First-principles data

| Formula | Symmetry | Method | Result |
|---|---|---|---|
| triclinic Cu1 F11 Na1 Zr2 | No. 2 | r2SCAN | effective mass m$_{n}$* for electrons 5° away from the a axis 20 m0 |
| rhombohedral La4 Sc1 Se8 Y3 | No. 166 | r²SCAN+rVV10 | mean Bader charge on lanthanum atoms 1.44 e; mean Bader charge on yttrium atoms 1.75 e; mean Bader charge on scandium atoms 1.62 e; mean Bader charge on selenium atoms -1.58 e |